Computed values

We ran DFT-r2SCAN on Na3O6Rh2Sc (space group C2/m, No. 12) and found that its formation energy is -1.9 eV/atom.

We ran r2SCAN+rVV10 on NaPaTe2 (space group R-3m, No. 166) and found that its formation energy is -1.1 eV/atom.

We ran DFT-r2SCAN on AlMgPd (space group Pbcm, No. 57) and found that its formation energy is -0.6 eV/atom.

We ran DFT-r2SCAN on Sc2Mg8Ag (space group P4/mmm) and found that its formation energy is 0.0 eV/atom.

We ran DFT-r2SCAN on V2MnGa (space group Immm) and found that its formation energy is -0.3 eV/atom.

We ran DFT-r2SCAN on Ag2O5Se (space group Pnnm, No. 58) and found that its formation energy is -0.4 eV/atom.

We ran r2SCAN+rVV10 on AcCa2KTe4 (space group P2/m, No. 10) and found that its formation energy is -1.8 eV/atom.

We ran DFT-r2SCAN on B2O4Sr (space group Cccm, No. 66) and found that its formation energy is -2.8 eV/atom.